Computed values

According to HSE06, changed by as much as spin-orbit coupling changes PBE's, the lithium gold chloride LiAuCl2 (space group R-3m) (gap: HSE06, wavelength: 589, thickness: 500) has a calculated fundamental gap including spin–orbit effects of 3.73 eV.